Ca2BiO2(AsO4) (space group Cmc2_1); r2SCAN+U, scaled to measurement; r²SCAN+U emission energy E_em of Mn²⁺: 1.92 eV
Ca3Ga3Ge2TaO14 (space group P321); r2SCAN+U, scaled to measurement; r²SCAN+U emission energy E_em of Mn²⁺: 2.10 eV